Cu6 Ge1 Zn5 [#10]
functional: r2SCAN
stiffness coefficient c44: 63.9 GPa
stiffness coefficient c55: 22.5 GPa
stiffness coefficient c66: 64.5 GPa
stiffness coefficient c15: -7.1 GPa
stiffness coefficient c25: 9.3 GPa
stiffness coefficient c35: -1.9 GPa